RPBE predicts that Hf diffusion along the Σ5 (210)[001] symmetric tilt grain boundary in fcc Rh (remark: the same calculation in r2SCAN missed its lab check) has a sum of migration energy along [12̄0] and any defect formation energy of 2.32 eV.